First-principles data

[transition-state theory on r2SCAN+rVV10] amorphous WO3 with an OH density of 4.1 nm⁻², as a model of native W oxide, MoO2Cl2 adsorbed on a full inhibitor layer of ethanol (bound by EtOH + OH* → C2H5O* + H2O; 3.4 per nm²), cell footprint 1.46 nm² (remark: not checked against measurements; one patch of a glass that a learned potential made; with estimated vibrations): Arrhenius activation energy of molecular desorption (400 °C) = 0.73 eV, log10 of the prefactor of molecular desorption in s⁻¹ (400 °C) = 17.2, log10 of the rate constant of molecular desorption in s⁻¹ (250 °C) = 10.1, log10 of the rate constant of molecular desorption in s⁻¹ (400 °C) = 11.7, log10 of the rate constant of molecular desorption in s⁻¹ (550 °C) = 12.6
[r2SCAN meta-GGA] wurtzite GaN (P63mc), Be on Ga's site next to O on N's site, charge 0, C3v symmetry, local vibrational mode: the 3rd highest of 4, 2-fold degenerate, in a phonon gap (remark: its lab check passed, but had no case like this): harmonic wavenumber = 465 cm-1, harmonic wavenumber (¹⁸O in place of ¹⁶O at the defect's O) = 460 cm-1
[r2SCAN+rVV10] SiMe3(OMe) adsorbed on bare Mo(110), undissociated, 0.89 molecules/nm²: deformation energy of the surface = 0.10 eV, deformation energy of the adsorbate = 0.15 eV, interaction energy of the deformed adsorbate and surface = -1.30 eV, nonlocal dispersion term of the adsorption energy = -0.56 eV
[r2SCAN-D4//ωB97X-D3(BJ)] OH⁻ formation from TaO(OH)3 by gas-phase DEA with loss of neutral TaO(OH)2 (remark: not checked against measurements): thermochemical threshold energy at 0 K = 3.83 eV
[r2SCAN + T-matrix and Boltzmann transport] rhombohedral Ga1 In1 O4 Zn1 (R3m), O vacancy, direction-averaged, ordered crystal model, O site in a 1 Ga/3 In coordination shell, defect charge q = +2, N_def = 1×10^20 cm^-3, phonon-electron scattering omitted (remark: this method missed its lab check on dopants that give free carriers; the defect's scattering is probably a little low; the real, disordered material conducts heat much less well; a lower structure may have been missed; this charge state may not be the stable one): lattice thermal conductivity at 300 K (free paths limited by boundaries to 20 nm) = 4.95 W/(m K), lattice thermal conductivity at 300 K (free paths limited by boundaries to 100 nm) = 8.38 W/(m K), lattice thermal conductivity at 300 K (free paths limited by boundaries to 1000 nm) = 14.2 W/(m K)
[r2SCAN+rVV10] freestanding (111)-oriented monoclinic Hf0.5Zr0.5O2 (P21/c) thin film with a thickness of 10 cation layers, alternating Hf/Zr atomic layers, clean surfaces (remark: not checked against measurements): effective coordination number in cation layer 1 (counted from the face with the higher vacuum level) = 5.5, effective coordination number in cation layer 2 (counted from the face with the higher vacuum level) = 6.7, effective coordination number in cation layer 3 (counted from the face with the higher vacuum level) = 6.7, effective coordination number in cation layer 4 (counted from the face with the higher vacuum level) = 6.7, effective coordination number in cation layer 5 (counted from the face with the higher vacuum level) = 6.7, effective coordination number in cation layer 6 (counted from the face with the higher vacuum level) = 6.7
[rev-vdW-DF2] IrF adsorbed on CO-precovered Ir(111) with 3.9 CO per nm², 1.03 nm² of surface per periodic cell: net Bader charge on the adsorbate = -0.13 e, work function change on adsorption = 0.24 eV, highest harmonic wavenumber of the adsorbate = 621 cm-1
[RPBE + transition-state theory with r2SCAN vibrations] monoclinic Al1 Cu1 (C2/m), complex of one Al atom on an Cu site and one Cu vacancy, angle between the a and c axes of 125° (remark: the same calculation in r2SCAN missed its lab check on diffusion in compounds; a lower path may exist; the path runs obliquely to this direction): log10 of the defect's own diffusion coefficient in cm²/s at 300 °C (along c) = -13.1
[r2SCAN meta-GGA] Cu (Fm-3m), Ag-Cl pair (Ag on Cu's site and Cl on Cu's site), 108-site supercell, 3.50 Å apart, on lattice sites 3.57 Å apart, sharing 4 host neighbours: change in the relaxation volume on pairing = 0.0 Å³, largest displacement of a host atom = 0.14 Å, Bader charge of Ag = -0.19 e, shortest Ag-Cu distance = 2.59 Å, displacement of Ag off the lattice site = 0.00 Å, Bader charge of Cl = -0.61 e
[ωB97M-V//r2SCAN+rVV10] Ge(100)-2×1:H, with a single H on every dimer atom, SiH2Cl2 adsorbed, cell footprint 1.28 nm² (remark: not checked against measurements): molecular adsorption energy (negative if bound) = -0.41 eV
[RPBE on rescaled PBEsol geometries] cubic Al (Fm-3m), (465) face, miscut from (111), without reconstruction (remark: not checked against measurements): work function = 4.04 eV; vs measured: Al (Fm-3m): work function = 4.2 eV (average value)
[r2SCAN meta-GGA] diamond cubic Si, S_Si–C_i pair, total magnetic moment 1 μB for q = +1 and 0 μB for q = 0 (remark: the same atoms are lower as another defect; one charge would lose its carrier to a band; such values missed their lab check): emission width at 0 K (electron capture at charge +1) = 0.12 eV